Computed values

amorphous InGaZnO4 cooled from the melt at 3 K/ps, In atom (with a share of the trapped electrons; neighbours O at 2.21, 2.26, 2.39, 2.40 and 2.40 Å; nearest metal Ga at 3.07 Å; 1.78 Å from the defect) at an O vacancy (charge 0; the missing O was bonded to 3 In and 1 Zn; nearest metals Zn at 1.7 Å, In at 1.8 Å, In at 2.6 Å, In at 3.1 Å and In at 3.3 Å) by LAK ΔSCF on r2SCAN geometries (remark: not checked against measurements; a learned potential made the glass) -> ΔE_B(In 3d) with respect to the pristine-film In average -0.61 eV